Simulation summary

r2SCAN+rVV10 gives a single Ca adatom on suspended graphene with a six-atom vacancy formed by removing one hexagonal ring (adsorbed state, relaxed) a Bader charge of Ca of 1.58 e, a Hirshfeld moment of Ca of 0.07 μB, a net spin moment of 1.09 μB and a shortest Ca-C distance of 2.75 Å. DFT-r2SCAN gives Ca on Al's site at the prismatic stacking fault on (11-20) in AlN [P63mc] (with a shift of 1/2[1-101], charge -1) a Bader charge of Ca (on the site nearest the fault plane) of 1.44 e, a distance from Ca to its nearest atom (on the site nearest the fault plane) of 2.182 Å, a Bader charge of Ca (far from the fault) of 1.41 e and a distance from Ca to its nearest atom (far from the fault) of 2.195 Å. DFT-r2SCAN gives an extra Ca atom in amorphous Si4O5N2 (charge +2, mean over cells' lowest sites) (remark: a learned potential made the glass) a Bader charge of Ca of 1.68 e and a net spin moment of 0 μB. r2SCAN+rVV10 predicts that lone calcium atom on a free-standing one-layer 1H-MoS2 membrane with one missing S atom in the top face (adsorbed from above) has a Bader charge of Ca of 1.48 e, a Hirshfeld moment of Ca of 0.16 μB, a net spin moment of 2 μB and a shortest Ca-Mo distance of 3.13 Å. DFT-r2SCAN gives H-free amorphous silicon oxycarbide (9% C) with one extra Ca atom (charge q = +2, average of all cells) (remark: the glass is a bond-switching model) a Bader charge of Ca (at the transition state of migration) of 1.73 e, a net spin moment (at the transition state of migration) of 0 μB, a distance from Ca to its nearest atom (at the transition state of migration) of 2.27 Å and a strain energy of the glass (at the transition state of migration) of 1.51 eV. DFT-r2SCAN gives an extra Ca atom in amorphous SiBCN with 8% H (charge 0, mean over cells) (remark: the glass is a bond-switching model; the guest binds to a flaw of the glass in some cells) a Bader charge of Ca (at the start of migration) of 1.57 e, a net spin moment (at the start of migration) of 0 μB, a distance from Ca to its nearest atom (at the start of migration) of 2.30 Å and a strain energy of the glass (at the start of migration) of 2.80 eV.